Calculated properties

Crystal	Case	Method	Deuterium isotopic shift Δν in the harmonic approximation (D substituted for the defect H) [1/cm]	H/D wavenumber ratio in the harmonic approximation on deuteration of the defect	Δω_harm (¹²C→¹³C at defect C) [1/cm]
Si	carbon–hydrogen complex (C(Si)–H(i)), charge 0, C3v symmetry, local vibrational mode: the 4th highest of 4	r2SCAN	-9.5	1.017	-9.7